| crystal | space group | functional | remark | mixing energy relative to BaSrTi2O6 and BaSrHf2O6 in the Amm2 structure [meV/atom] |
|---|---|---|---|---|
| ordered Ba0.5Sr0.5Hf0.5Ti0.5O3 | Pmmm | PBE | doubtful: the cell and its end members may not have kept one structure | 13.83 |